Calculated properties

compound; space group; case; functional; remark; result
PdSi; Pnma; free-standing 0.45 nm diameter [100] nanowire, 6 atoms per repeat, as Pd3Si3, 300 K, current along the wire; DFT-r2SCAN; "not checked against measurements; partly reconstructed from the ideal cut; gapped, so only thermal carriers conduct and the value is very unsure"; "ballistic conductance 0.0008 G₀; ballistic conductance per cross-sectional area 0.0004 ×10¹⁵ S/m²; ratio to the bulk's ballistic conductance per area 0.0006; ratio to the bulk's conductivity (at the same constant relaxation time) 0.0001"
quartz-type GeO₂; -; N_O-Y_Ge associate, lowest-energy configuration for each charge state; DFT-HSE06; "the pair may not be bound; the supercell may bias an open shell's anisotropy; a charge isn't stable at this strain; not checked against measurements"; transition level above the valence band top at -2% biaxial strain in the (001) plane (-1/-2) 3.408 eV
formation of AlI₂* and I* from AlI₃* on the Al/Ir-terminated IrAl(110) slab with Al preadsorbed at an areal density of 3.9 nm⁻²; -; A = 1.02 nm²; harmonic transition-state theory on optB88-vdW//rev-vdW-DF2; "the same calculation in rev-vdW-DF2 missed its lab check on clean surfaces' barriers; may be too fast, as any rise to the separated fragments isn't counted"; log10 of the reaction probability per collision from the gas (300 °C) 0.0
amorphous SiO₂ with 4.1 × 10¹⁴ F atoms/cm²; -; etch step (*O)3SiF + COF2(g) → (*O)2SiF2 + *OCOF (COF2 breaking the Si-O back bond), Si site with initial bond lengths Si-F 1.56 Å and Si-O 1.61, 1.62, 1.64 Å, breaking the 1.64 Å bond, 1.45 nm² cell; HSE06-D3(BJ)//r²SCAN+rVV10 with a CCSD(T) cluster correction; "r2SCAN+rVV10 missed its lab check on barriers; one patch of a glass that a learned potential made; one site of one small amorphous model; the surface is metastable, as it has a lower form"; "activation barrier (from the adsorbed state) 2.06 eV; transition-state energy (relative to the separated reactants) 1.75 eV; reverse barrier 3.40 eV; overall barrier (largest rise from any state to a later one) 2.06 eV"
wurtzite Al₀.₆₇Sc₀.₃₃N with 8.33% Zn and 8.33% Hf on the cation sublattice; -; zero pressure, single Al₂₄Sc₁₆Hf₄Zn₄N₄₈ SQS realization, uniform (no nucleation or domain walls) switching through the layered hexagonal structure; r²SCAN+rVV10; not checked against measurements; "switching barrier 46.4 meV per formula unit; energy of the reversed state relative to the start, with the dopants left in place 6.6 meV per formula unit; spontaneous polarization (half the charge switched along c) 95.7 μC/cm²"
non-crystalline Al₂O₃ layer over a non-crystalline SiO₂ underlayer; -; "Al atom (bonded to 5 O at 1.74 to 1.90 Å; 2.5 Å from the defect's centre; 4.8 Å into the amorphous Al2O3 from the interface) at an O vacancy (charge +2; 3.7 Å into the amorphous Al2O3 from the interface) in a stack"; HSE06 ΔSCF; "atoms' shifts narrowly missed their lab check; one small model of the interface; includes a wider rearrangement of the stack; the frozen core made Al's shifts 12% off in test molecules"; core-level Al 2p binding-energy shift (relative to the same atom without the defect) 1.80 eV
Ag at the (20-21)[1-210] symmetric tilt grain boundary in hcp Ru; -; substituting for Ru 1.2 Å from the boundary plane, one solute atom per 0.72 nm²; DFT-r2SCAN; this method missed its lab check; segregation energy from a substitutional site in bulk Ru (negative if bound) -0.34 eV
aqueous conversion of [Cu(C2H4NO2)3]⁻ (distorted square pyramidal, doublet, ligand bound by 3 amine N and 2 carboxyl O) to [Cu(C2H4NO2)3(H2O)]⁻ (square pyramidal, doublet, ligand bound by 3 amine N and 1 carboxyl O); -; "balanced by liquid water; ligand, in any protonation state: glycinate"; LC-ωPBE-D3(BJ)/SMD//B3LYP-D4 with no outer waters; not checked against measurements; standard Gibbs energy change at 25 °C 23.6 kJ/mol
complex of a Si vacancy and 2 added H near the a-SiO₂/a-InGaZnO₄ interface; -; at a depth of 1.8 Å in amorphous SiO₂ from interface 1; DFT-r2SCAN; "one site in one model; includes a wider rearrangement of the stack; the same calculation in HSE06 missed its lab check"; transition level above valence band of amorphous InGaZnO4 (+2/0) 0.53 eV
formation of Co(PF₃)₄* and H* from CoH(PF₃)₄* on the Co/Si-terminated CoSi(100) slab with CH₃ preadsorbed at a surface density of 5.1 nm⁻²; -; A = 1.56 nm²; optB88-vdW//rev-vdW-DF2; "the same calculation in rev-vdW-DF2 missed its lab check on clean surfaces' barriers; the barrier may be too high, as the path starts above the reactants' lowest state"; energy of the transition state relative to the gas-phase reactant -0.29 eV
TiSi(210) surface reaction SiBr₂I₂* → SiBr₂I* + I* (Si-terminated slab, cell edges b < c < a); -; -; harmonic transition-state theory on optB88-vdW//rev-vdW-DF2; "the same calculation in rev-vdW-DF2 missed its lab check on barriers; an adsorbate has partly split; it probably has a faster way to split; no saddle, as the path falls straight to the products; further bonds break past the saddle"; "log10 of the forward rate constant in s⁻¹ (200 °C) 12.3; log10 of the forward rate constant in s⁻¹ (300 °C) 12.3; log10 of the forward rate constant in s⁻¹ (400 °C) 12.3"
BN; F-43m; N on B's site, net spin 1 μB at charge +1 and 0 μB at charge 0; HISS; such values missed their lab check; "vertical emission energy if radiative (electron capture at charge +1) 2.46 eV; vertical photoionization energy (electron release from charge 0) 4.56 eV; vertical emission energy if radiative (hole capture at charge 0) 2.09 eV; vertical photoionization energy (hole release from charge +1) 4.19 eV"
surface-hydroxylated anatase TiO₂(001) (4.7 OH_t/nm²); -; "Si atom (in C7H20NSi, which has no bond to the surface; bonded to 3 C and N) of reacted SiMe3(NEt2) (turned into C7H20NSi (with H from the slab, with no bond to the surface)), θ = 0.78 nm⁻²"; r²SCAN+rVV10; "the real surface's full reconstruction is left out; other products may be lower"; "shortest bond length Si-C 1.85 Å; longest bond length Si-C 1.87 Å; bond length Si-N 1.86 Å; height above the adsorbate-free surface's top heavy atom 2.7 Å"
amorphous 1:2:1 indium-gallium-zinc oxide; -; O atom (bonded to 2 Ga and 2 Zn at 1.88 to 2.14 Å), defect-free quenched configuration #5; DFT-r2SCAN; "such values missed their lab check; a learned potential made the glass; the sign means little, as η is near 1"; "quadrupole coupling C_Q of ¹⁷O 1.78 MHz; field-gradient asymmetry η 0.96"
tungsten interstitial in amorphous Zr₂Al₂O₇; -; net charge +2, Fermi energy at midgap, cell average over ground-state sites; HSE06 on r²SCAN geometries; "not checked against measurements; a learned potential made the glass"; solution energy (against a free W atom) -5.41 eV
clean (101̄0)-oriented GaN surface; -; "O atom (bonded to C; O-C 1.14 Å; one of 2 alike) of intact adsorbed W(CO)6, θ = 1.01 nm⁻²"; r²SCAN+rVV10; at best metastable, as a reacted form is lower; height above the adsorbate-free surface's top heavy atom 3.9 Å
amorphous 1:1:2 indium-gallium-zinc oxide; -; "O atom (neighbours Zn at 1.95 Å (which has 4 O), In at 2.16 Å (5 O), In at 2.17 Å (5 O); 3.26 Å from the defect) at an O vacancy with one H 3.6 Å away (charge 0; as H on metal; the missing O was bonded to 1 In, 1 Ga and 2 Zn; the metals nearest to the vacant site are In at 2.0 Å, In at 2.0 Å, Zn at 2.1 Å, Ga at 2.6 Å and Zn at 3.3 Å)"; DFT-r2SCAN; "a learned potential made the glass; it may ionize in a larger cell; this form is never the stable one in HSE06"; "net s spin on the atom (in its PAW sphere) 0.009 electrons; net p spin on the atom (in its PAW sphere) 0.040 electrons"
wurtzite AlN; P63mc; O on N's site next to Si on Al's site, charge -1, spin 1/2, about Cs symmetry, nucleus: Al with 4 N at 1.88 to 1.90 Å, 3.26 Å from the atom with the most spin, mean of 2 alike; PBEsol on HSE06 geometries; the isotropic part lacks core polarization; "isotropic ²⁷Al hyperfine coupling a 27.5 MHz; axial ²⁷Al hyperfine coupling b (A∥ = a + 2b) 1.84 MHz"
otherwise H-covered Ge(110); -; band of the Ge-H stretch of GeH bonded to three Ge (one mode per cell) beside the reacting site before the step SiH2Cl2(g) → SiHCl2* + H* (at two bonded surface atoms (bare Ge and bare Ge)), 1.4 nm² cell; rev-vdW-DF2; not checked against measurements; infrared intensity (per cell, field normal to the surface) 15 km/mol
Si3H8 adsorbed on Ni/Si-terminated NiSi(111) precovered with 8.6 CO per nm²; -; 1.16 nm² cell; rev-vdW-DF2; "this method missed its lab check on clean surfaces; the surface itself rearranges"; adsorption energy (negative if bound) -0.45 eV
ZnInGaO₄; R3m; vanadium-on-zinc substitution, modeled as ordered, 1 x 10^20 defects per cm^3 of charge +1 and 2 unpaired spins, ignoring phonon scattering by free carriers, mean over all directions; r²SCAN + T-matrix and Boltzmann transport; "this method missed its lab check on dopants that give free carriers; leaves out scattering by the defect's spin or reorientation; the real, disordered material conducts heat much less well"; lattice thermal conductivity at 300 K (with only the defect's mass change) 23.7 W/(m K)
interstitial O near the SiO₂/4H-SiC interfaces on both polar faces (model 3); -; a-SiO₂ on 4H-SiC(0001), Si face, interface 1, 2.8 Å into the SiO₂, neighbours 2 Si at q = 0, 2 Si at q = -2; DFT-HSE06; "one site in one model; this method missed its lab check; includes rebonding"; "vertical level above valence band of 4H-SiC (charge -2 to -1) 0.37 eV; relaxation energy after the vertical transition (charge -2 to -1) 1.63 eV; mass-weighted displacement ΔQ between the charge states (-1/-2) 7.4 amu^½ Å"
thermal ALD of Rh on Rh(111) using RhF₆ and Zn(C₂H₅)₂; -; doses: 10 Pa for 2 s then 100 Pa for 10 s, with 5 s purges; a mean-field microkinetic model on rev-vdW-DF2 (worse than guessing on published processes); "this model missed its lab check; by-products leave only because the model's crowding weakens their binding; self-limited growth, with solid C favoured"; net Rh growth per cycle (400 °C) 0.31 atoms/nm²
amorphous SiCN:H with a hydrogen content of 21 at.% (simulation cell Si₄₆N₃₂C₂₆H₂₈); -; reaction Si-C + HCl → Si-Cl + H-C of one molecule with one Si-C bond, lowest of all such bonds tested; r²SCAN+rVV10; "barely checked against measurements; the glass is a bond-switching model; this glass's gap and easiest reactions may be those of defects; probably about 0.2 eV too low, to judge by coupled cluster on molecules; the molecule may have easier ways to react"; transition-state energy (relative to the free gas and the empty glass) 0.44 eV
monoclinic ZrO₂, space group P21/c, doped with terbium (12.5% of cation sites) and containing 3.12% compensating oxygen vacancies; -; relaxed lattice parameters and positions (zero stress), one Zr₂₈Tb₄O₆₂ SQS, no configurational averaging; DFT-HSE06; -; "mean static permittivity (at fixed strain) 19.3; lowest principal static permittivity (at fixed strain) 16.8; middle principal static permittivity (at fixed strain) 19.7; highest principal static permittivity (at fixed strain) 21.3"
non-crystalline In-Zn oxide of metal composition In:Zn = 5:1; -; "In atom (bonded to 5 O; 3.05 Å from the defect) at interstitial H (charge -1; as a hydroxyl; nearest metals In at 2.6 Å, In at 2.8 Å, In at 2.8 Å, In at 2.8 Å and In at 2.8 Å)"; HSE06 on r²SCAN geometries; "such values missed their lab check, which had only other elements; a learned potential made the glass; it may ionize in a larger cell; metals trap two of the electrons, and in HSE06 such forms are almost never as stable as charge +1; includes a lasting rearrangement of the glass"; quadrupole coupling C_Q of ¹¹⁵In 228 MHz
Cu_Ga point defect close to the interface of amorphous Al₂O₃ on amorphous InGaZnO₄; -; d = 0.5 Å from interface 2 into a-InGaZnO₄, local coordination 5 × O; DFT-r2SCAN; one site in one model; effective correlation energy U (charge -1) 1.19 eV
amorphous 2:1:1 indium-gallium-zinc oxide; -; "In atom (bonded to 6 O; 3.32 Å from the defect) at an O vacancy with one H 2.6 Å away (charge -1; as H on metal; the missing O was bonded to 3 In; the metals nearest to the vacant site are In at 1.7 Å, In at 1.8 Å, In at 2.3 Å, In at 3.1 Å and Ga at 3.4 Å)"; HSE06 on r²SCAN geometries; "such values missed their lab check, which had only other elements; a learned potential made the glass; it may ionize in a larger cell; metals trap two of the electrons, and in HSE06 such forms are almost never as stable as charge +1"; quadrupole coupling C_Q of ¹¹⁵In 235 MHz
Zn/Ti co-substituted AlN in the layered hexagonal phase, kept flat, with cation-site fractions of 16.7% and 16.7%, respectively; -; wz (0001) in-plane lattice, ε_∥ = +1%, 1 SQS, Al₃₂Zn₈Ti₈N₄₈; r²SCAN+rVV10; -; "effective coordination number of N 3.7; mean bond length of N 1.878 Å"
BH₂Br + H₂ → BH₃ + HBr TS (protolysis, gas phase); -; on the singlet potential energy surface; ωB97X-D3(BJ); -; "B-Br distance (breaking bond) 2.33 Å; B-Br Mayer bond order (breaking bond) 0.57; H-H distance (breaking bond) 1.22 Å; H-H Mayer bond order (breaking bond) 0.20; B-H distance (forming bond) 1.25 Å; B-H Mayer bond order (forming bond) 0.71"
normal Si-O bond near the interface of a-SiO₂ on beta-Ga₂O₃(2̄01); -; 1.7 Å into the amorphous SiO2 from interface 1, total charge 0, reaction: Si-O + a free H atom → Si• + H-O; RPBE; "one path at one site in one model; the bonds that change differ from those named; an end point may not be fully relaxed; a higher saddle may be missing; more than one step, with one saddle converged; the path dips below its start; the reactants have a lower arrangement; not checked against measurements"; forward barrier 0.44 eV
dipolar dissociation (DD) channel e⁻ + HfF₄(CO) → F⁻ + [HfF₃(CO)]⁺ + e⁻ (gas phase); -; -; CCSD(T)//ωB97X-D3(BJ); not checked against measurements; thermochemical threshold energy at 0 K 10.48 eV